First-principles data

- InGaZnO4 (amorphous), In atom (bonded to 5 O; 3.21 Å from the defect) at interstitial H (charge +1; as a hydroxyl; nearest metals In at 2.4 Å, In at 2.7 Å, Zn at 2.8 Å, Ga at 2.8 Å and In at 2.9 Å): r²SCAN (remark: not checked against measurements; a learned potential made the glass; without the cell's charged background, about 0.2 eV higher per unit of positive charge; with the core hole its sign may differ) initial-state In 1s binding-energy shift (relative to its element's mean in the defect-free film) 0.38 eV, initial-state In 1s binding-energy shift (relative to the same atom without the defect) -0.04 eV
- SiO2 (#152), α-quartz type, relaxed shear deformation along [-12-10] on (10-11): r²SCAN (remark: the indices depend on the axes' setting, which may be turned 180° about c from the usual one; on a k-mesh that may miss the band edges) calculated band gap (at 0% shear strain) 6.62 eV, calculated band gap (at 1.4% shear strain) 6.61 eV, calculated band gap (at 3.5% shear strain) 6.60 eV, calculated band gap (at 7% shear strain) 6.57 eV, calculated band gap (at 10.5% shear strain) 6.50 eV, calculated band gap (at 14% shear strain) 6.40 eV
- beta-Si3N4, Si-site vacancy, M_tot = 2 μ_B at q = 0, M_tot = 1 μ_B at q = -1: DD-r²SCAN (remark: such values missed their lab check) vertical emission energy if radiative (electron capture at charge 0) 4.19 eV, vertical photoionization energy (electron release from charge -1) 6.02 eV, vertical emission energy if radiative (hole capture at charge -1) 0.93 eV, vertical photoionization energy (hole release from charge 0) 2.76 eV
- monoclinic HfO2, Sn atom occupying a Hf lattice site: G0W0 from r²SCAN + r²SCAN relaxation energies (remark: the host's gap may be too narrow; the carriers probably lie mostly on the host's atoms; not converged with the cell's size; not checked against measurements) transition level above valence band (0/-2) 4.58 eV
- Rh (#225), (243) slab, off-cut from (111), not reconstructed: LDA on rescaled PBEsol geometries (remark: not checked against measurements) surface energy 3.01 J/m2
- single Mo atom adsorbed on the Ru(0001) surface at a biaxial tensile strain of 1.5%: GGA-PBEsol (remark: the same calculation in r2SCAN+rVV10 missed its lab check on metal adatoms) adsorption energy from the free atom (negative if bound) -6.230 eV
- CH3C(CH)CH(ads) → CH3C(C)CH(ads) + H(ads) on ε-TaN(10-11) (N termination): harmonic transition-state theory on optB88-vdW//rev-vdW-DF2 (remark: the same calculation in rev-vdW-DF2 missed its lab check on barriers; the barrier may be far too high, as the path may not begin at the reactant's lowest pose) log10 of the forward rate constant in s⁻¹ (200 °C) 3.1, log10 of the forward rate constant in s⁻¹ (300 °C) 4.8, log10 of the forward rate constant in s⁻¹ (400 °C) 6.0, log10 of the backward rate constant in s⁻¹ (300 °C, per site at unit coverages) 3.4
- first intermediate in the aqueous cleavage of the Si-Si bond of Si(SiH3)(OH)2-SiH3 (a cluster model of silicon) by NH3, 3 further explicit waters, etchant at 1 mol/L, associative path; at this point: adduct: ωB97M-V/SMD//B3LYP-D4 Si-Si Wiberg bond order (bond to the leaving group) 0.93, intrinsic atomic orbital charge on the central Si 1.03 e, intrinsic atomic orbital charge on the leaving Si 0.32 e, Si-N Wiberg bond order (new bond) 0.30
- clean (010) face of orthorhombic NiSi (Pnma, shortest axis b), surface Ni atom (bonded to 4 Si, and to O of the adsorbate; 0.1 Å above the adsorbate-free surface's top heavy atom) beside intact adsorbed acetic acid, coverage = 0.89/nm2: r²SCAN on r²SCAN+rVV10 geometries (remark: the thin slab distorts; the surface is metastable, as it has a lower form; at best metastable, as a reacted form is lower) Bader charge of Ni (ground state) -0.34 e, Bader charge of Ni (with the core hole, counting its charge) 0.03 e
- diamond cubic Si (#227), As interstitial, q = +1, n_def = 1 × 10²⁰ cm⁻³, no scattering by free carriers: HSE06 (partly with r²SCAN force constants) + T-matrix and Boltzmann transport (remark: the same calculation in r2SCAN missed its lab check on dopants that give free carriers; from a small supercell, whose images affect the defect strongly) lattice thermal conductivity at 300 K (free paths limited by boundaries to 20 nm) 11.8 W/(m K), lattice thermal conductivity at 300 K (free paths limited by boundaries to 100 nm) 20.0 W/(m K), lattice thermal conductivity at 300 K (free paths limited by boundaries to 1000 nm) 29.1 W/(m K)
- an isolated pair of neutral He and Y atoms, lowest electronic state found, relative to the separate atoms: scalar-relativistic ωB97M-V (remark: not checked against measurements) interaction energy (1.3 Å apart) 7.309 eV, interaction energy (1.4 Å apart) 4.914 eV, interaction energy (1.5 Å apart) 3.303 eV, interaction energy (1.6 Å apart) 2.236 eV, interaction energy (1.8 Å apart) 1.088 eV, interaction energy (2 Å apart) 0.614 eV
- H⁻ + ScH(NH2) dissociation channel of isolated ScH2(NH2)⁻: ωB97M-V//ωB97X-D3(BJ) (remark: not checked against measurements) dissociation energy at 0 K 2.85 eV
- aqueous-phase peroxyacetic acid oxidation of the Si-H bond in a Si(GeH3)2(OH)-H cluster representing SiGe, stepwise oxidation mechanism, 3 additional explicit waters, etchant concentration 1 mol/L: ωB97M-V/C-PCM//B3LYP-D4 (remark: this method missed its lab check) Gibbs energy of the reactant complex relative to the separated reactants (25 °C) 32.6 kJ/mol, Gibbs energy of the first transition state relative to the separated reactants (Si-O forms and 2 H transfers, 25 °C) 80.3 kJ/mol, Gibbs energy of the first intermediate relative to the separated reactants (adduct, 25 °C) 73.8 kJ/mol, Gibbs energy of the second transition state relative to the separated reactants (2 H transfers, 25 °C) 79.9 kJ/mol, Gibbs energy of the second intermediate relative to the separated reactants (adduct, 25 °C) 32.7 kJ/mol, Gibbs energy of the third transition state relative to the separated reactants (H-O forms, Si-H breaks, O-O breaks and 3 H transfers, 25 °C) 114.5 kJ/mol
- gaseous MoEtCl3⁻, quartet, anion of: trichloro(ethyl)molybdenum: ωB97X-D3(BJ) Mo-C distance (center to ligand) 2.102 Å, shortest Mo-Cl distance (center to ligand) 2.328 Å, longest Mo-Cl distance (center to ligand) 2.395 Å, smallest C-Mo-Cl angle 95 degrees, largest C-Mo-Cl angle 109 degrees, smallest Cl-Mo-Cl angle 102 degrees
- Sn interstitial in a-Al2O3, in charge state +3, EF = (E_VBM + E_CBM)/2, averaged over the most favourable site per cell: HSE06 on r²SCAN geometries (remark: not checked against measurements; a learned potential made the glass) solution energy (against a free Sn atom) -0.70 eV
- non-crystalline Al2O3 carrying 7.2 OH per nm² of surface, intact adsorbed SiMeCl3, coverage = 0.90/nm2: r²SCAN on r²SCAN+rVV10 geometries (remark: one small patch, and a learned potential made the glass; the surface is metastable, as it has a lower form; at best metastable, as a reacted form is lower; a bond of the surface opens) shift of the vacuum level by the adsorbate (relative to the adsorbate-free surface) 0.45 eV
- Ga2O3 (amorphous), Ga atom (neighbours O at 1.86, 1.88, 2.04 and 2.16 Å; H at 1.64 Å; nearest metal Ga at 3.08 Å; 1.64 Å from the defect) at an O vacancy holding two H (charge +2; as one H on metal and a hydroxyl; the missing O was bonded to 3 Ga; nearest metals Ga at 1.8 Å, Ga at 1.8 Å, Ga at 2.6 Å, Ga at 3.1 Å and Ga at 3.5 Å): r²SCAN ΔSCF (remark: not checked against measurements; a learned potential made the glass; without the cell's charged background, about 0.2 eV higher per unit of positive charge) core-level Ga 2p binding-energy shift (relative to its element's mean in the defect-free film) 0.61 eV
- MoO2FCl⁺ → O⁺ + MoOFCl in the gas phase: ωB97M-V//ωB97X-D3(BJ) (remark: not checked against measurements) dissociation energy at 0 K 7.81 eV
- SnMe(NMe2)3 adsorbed on bare Cu(111), molecular adsorption, coverage 0.67 nm⁻²: r²SCAN+rVV10 (remark: at best metastable, as a reacted form is lower in r2SCAN+rVV10) deformation energy of the surface 0.42 eV, deformation energy of the adsorbate 2.44 eV, interaction energy of the deformed adsorbate and surface -5.38 eV, nonlocal dispersion term of the adsorption energy -1.11 eV
- reaction MoH(Cp)* → Mo(Cp)* + H* on Si-terminated hexagonal MoSi2(10-11): RPBE//rev-vdW-DF2 (remark: this method puts whole depositions too far uphill) reaction energy (each species adsorbed separately) -0.03 eV
- fluorine substituting for oxygen in amorphous indium gallium zinc oxide (In:Ga:Zn = 2:1:1), charge -1, as a fluoride ion, with two electrons trapped near it, with F bonded to Zn at 1.93 Å, Zn at 2.19 Å, In at 2.20 Å, In at 2.47 Å: r²SCAN (remark: a learned potential made the glass; in a larger cell the conduction band may take its electrons) highest harmonic wavenumber of the defect's atoms, with the host held 403 cm-1, Bader charge of that F -0.79 e
- SiO* on Al-terminated θ-CuAl2(001): optB88-vdW//rev-vdW-DF2 (remark: the same calculation in rev-vdW-DF2 missed its lab check) adsorption energy (negative if bound) -2.63 eV, formation energy (against H2O(g), SiH4(g) and H2(g)) -1.41 eV
- the aqueous cleavage of the Si-O bond of Si(OH)3-OH by H3PO4, 3 further explicit waters, etchant at 1 mol/L, associative path: ωB97M-V/SMD//B3LYP-D4 (remark: this method missed its lab check; the change with temperature is unreliable) Gibbs energy barrier at 80 °C (largest rise from the reactants or any minimum reached first) 74.2 kJ/mol, log10 of the Eyring rate per bond in s⁻¹ (80 °C, 1 mol/L of etchant) 1.9, Gibbs energy barrier at 160 °C (largest rise from the reactants or any minimum reached first) 91.6 kJ/mol, log10 of the Eyring rate per bond in s⁻¹ (160 °C, 1 mol/L of etchant) 1.9
- w-GaN:Y with Y at 33.3% of cation sites, (0001) film, +2% biaxial strain, one Ga32Y16N48 SQS, single-domain: GGA-PBEsol (remark: not checked against measurements) piezoelectric constant e33 2.24 C/m², piezoelectric constant e31 -0.55 C/m², piezoelectric constant e15 -0.22 C/m², piezoelectric constant e31,f of a clamped film -1.79 C/m²